DFT results

r²SCAN predicts that SnRhMgSc [#216] has a minimum Mg–Sn interatomic distance of 2.85 Å, a minimum Sc–Mg interatomic distance of 2.85 Å and a minimum Sc–Rh interatomic distance of 2.85 Å.